{"compound": "rhombohedral BiLiSe2", "space_group": "R-3m, #166", "method": "r2SCAN+rVV10", "minimum optical vibrational frequency [cm⁻¹]": 58, "highest zone-centre phonon wavenumber with the longitudinal-optical (LO) correction [cm⁻¹]": 300}
{"compound": "hexagonal LuCsS2", "space_group": "P6_3/mmc, #194", "method": "r2SCAN+rVV10", "minimum optical vibrational frequency [cm⁻¹]": 37, "maximum phonon frequency ω_max [cm⁻¹]": 297}
{"compound": "cotunnite-type tin dichloride", "method": "r2SCAN+rVV10", "minimum optical vibrational frequency [cm⁻¹]": 17, "highest zone-centre phonon wavenumber with the longitudinal-optical (LO) correction [cm⁻¹]": 260}
{"compound": "rhombohedral TlCsF2", "space_group": "R-3m, #166", "method": "r2SCAN+rVV10", "minimum optical vibrational frequency [cm⁻¹]": 26, "negative-permittivity bandwidth in the 30–330 cm⁻¹ range [cm⁻¹]": 124}
{"compound": "cubic dicesium oxide (Cs2O)", "space_group": "Fm-3m, #225", "method": "r2SCAN meta-GGA", "minimum optical vibrational frequency [cm⁻¹]": 95, "negative-permittivity bandwidth in the 30–330 cm⁻¹ range [cm⁻¹]": 134}
{"compound": "monoclinic MoWO6", "space_group": "P2_1, #4", "method": "r2SCAN+rVV10", "minimum optical vibrational frequency [cm⁻¹]": 72, "highest zone-centre phonon wavenumber with the longitudinal-optical (LO) correction [cm⁻¹]": 1051}
{"compound": "hexagonal PtCs6Te2", "space_group": "P-62m, #189", "method": "r2SCAN+rVV10", "minimum optical vibrational frequency [cm⁻¹]": 28, "highest zone-centre phonon wavenumber with the longitudinal-optical (LO) correction [cm⁻¹]": 106}
{"compound": "HgMoO4", "space_group": "C2/c", "method": "r2SCAN+D4", "minimum optical vibrational frequency [cm⁻¹]": 66, "highest zone-centre phonon wavenumber with the longitudinal-optical (LO) correction [cm⁻¹]": 961, "total width of the hyperbolic bands [cm⁻¹]": 441}